CHGNet 0.3.0+D3(BJ) (machine-learned potential) predicts that antifluorite Li₂S (Fm3̄m) (+2% biaxial strain parallel to (001)) has an energy relative to the unstrained cell of 2.281 meV/atom and a mean in-plane stress, positive in tension of 1.382 GPa.
PBE+U gives Lu3Gd2Tl3 (P63/mcm) a volume of 28.9 Å³/atom.